DFT results

Formula & Case & Theory & Remark & Result \\
\hline
MoCl5 adsorbed on Si(111), with one Cl on each top Si atom & coverage 0.87 per nm², intact & r2SCAN+rVV10 & the gap nearly closes, so it's sensitive to the cell and method & Bader charge on the adsorbate (net, positive for electron loss) 0.00 e; adsorption-induced change in vacuum level, ΔE_vac -0.16 eV; magnitude of the net Hirshfeld spin moment on the adsorbate 1.00 μ_B \\
B adatom on Mo(110) precovered with 24.0 B atoms per nm² & 1.75 nm² of surface per periodic cell & rev-vdW-DF2 & the search may have missed a lower arrangement of the layer & Bader charge on the adsorbate (net) -0.35 e; Δφ on adsorption -0.12 eV; largest harmonic frequency of the adsorbed species 884 1/cm \\
SiHCl2 adsorbed on Ni/Si-terminated NiSi(111) precovered with 1.7 CH2CHCH2 per nm² & 1.16 nm² cell & rev-vdW-DF2 & - & Bader charge on the adsorbate (net) -0.27 e; Δφ on adsorption 0.41 eV; largest harmonic frequency of the adsorbed species 2146 1/cm \\
CH₂CCHC_ads on rhodium (100) & - & rev-vdW-DF2 & - & Bader charge on the adsorbate (net) -0.59 e; adsorption-induced work function change at a coverage of one adsorbate per 1.16 nm² -0.48 eV; largest harmonic frequency of the adsorbed species 3016 1/cm \\
BH₂(ads) on Cl-precovered Ru(0001) with an Cl areal density of 6.9 × 10^14 cm⁻² & 1.02 nm² of surface per periodic cell & rev-vdW-DF2 & - & Bader charge on the adsorbate (net) -0.08 e; Δφ on adsorption -0.09 eV; largest harmonic frequency of the adsorbed species 2541 1/cm \\
Al(C2H5)Cp adsorbed on Al/Ru-terminated RuAl(110) & - & rev-vdW-DF2 & an adsorbate's ring lies on the surface, and has nearly left its metal; some starts fell apart, so it may be short-lived & Bader charge on the adsorbate (net) 0.10 e; adsorption-induced work function change at a coverage of one adsorbate per 1.01 nm² -0.55 eV; largest harmonic frequency of the adsorbed species 3083 1/cm \\
Sn(NMe2)4 adsorbed on Ge(100)-(2×1), with one OH and one H on each dimer, and every OH on the same side of the row & molecular adsorbate, areal density 0.78 nm⁻² & r2SCAN+rVV10 & at best metastable, as a reacted form is lower in r2SCAN+rVV10 & Bader charge on the adsorbate (net, positive for electron loss) 0.10 e; adsorption-induced change in vacuum level, ΔE_vac -0.23 eV \\
InMe3 adsorbed on α-cristobalite SiO2(101) with 4.9 Cl per nm² & coverage 0.61 per nm², intact & r2SCAN+rVV10 & - & Bader charge on the adsorbate (net, positive for electron loss) 0.01 e; adsorption-induced change in vacuum level, ΔE_vac -0.02 eV \\
dicobalt hexacarbonyl tert-butylacetylene adsorbed on hydroxylated rutile SnO2(110), with 4.7 terminal OH and 4.7 bridging OH per nm² & molecular adsorbate, areal density 0.78 nm⁻² & r2SCAN+rVV10 & - & Bader charge on the adsorbate (net, positive for electron loss) 0.00 e; adsorption-induced change in vacuum level, ΔE_vac 0.21 eV \\
Si₂H₆ adsorbed on Cl-precovered (9.1 nm⁻²) Si-terminated NbSi₂(101̄2) & 1.53 nm² of surface per periodic cell & rev-vdW-DF2 & the surface itself rearranges; the layer rearranges into a lower form than its reference; an adsorbed state may be short-lived; it may split as it lands; the layer has a lower arrangement that the search missed; the search may have missed a lower arrangement of the layer; may include a further rebuilding of the surface & Bader charge on the adsorbate (net) 0.02 e; Δφ on adsorption -0.02 eV; largest harmonic frequency of the adsorbed species 2163 1/cm \\
H atom on Si-terminated IrSi(011) with axes b < a < c and an OH precoverage of 5.1 nm⁻² & 1.57 nm² of surface per periodic cell & rev-vdW-DF2 & - & Bader charge on the adsorbate (net) -0.05 e; Δφ on adsorption -0.02 eV; largest harmonic frequency of the adsorbed species 2135 1/cm \\
OH(ads) on Cl-precovered Ir(111) with an Cl areal density of 7.8 × 10^14 cm⁻² & 1.03 nm² of surface per periodic cell & rev-vdW-DF2 & the layer rearranges into a higher form than its reference, and a lower one may exist; the search may have missed a lower arrangement of the layer & Bader charge on the adsorbate (net) -0.33 e; Δφ on adsorption -0.04 eV; largest harmonic frequency of the adsorbed species 3311 1/cm \\
HCl adsorbed on Ru/Si-terminated CsCl-type RuSi(110) precovered with 8.2 Cl per nm² & 0.97 nm² cell & rev-vdW-DF2 & the surface itself rearranges; the layer has a lower arrangement that the search missed; the search may have missed a lower arrangement of the layer & Bader charge on the adsorbate (net) -0.02 e; Δφ on adsorption 0.35 eV; largest harmonic frequency of the adsorbed species 2652 1/cm \\
SiHI2 adsorbed on Co/Si-terminated CoSi(100) precovered with 3.4 CO per nm² & 1.17 nm² cell & rev-vdW-DF2 & - & Bader charge on the adsorbate (net) -0.06 e; Δφ on adsorption -0.17 eV; largest harmonic frequency of the adsorbed species 1817 1/cm \\
HBr on the fluorinated α-Al₂O₃ (11̄02) face with 8.2 on-top F and 8.2 bridging F per square nanometre & molecular adsorbate, areal density 0.82 nm⁻² & r2SCAN+rVV10 & the surface is metastable, as it has a lower form & Bader charge on the adsorbate (net, positive for electron loss) 0.03 e; adsorption-induced change in vacuum level, ΔE_vac -0.10 eV \\
AlH(CH3)2 adsorbed on Al/Ni-terminated NiAl(110) precovered with 5.3 CH3 per nm² & 0.94 nm² cell & rev-vdW-DF2 & - & Bader charge on the adsorbate (net) 0.17 e; Δφ on adsorption 0.19 eV; largest harmonic frequency of the adsorbed species 2995 1/cm \\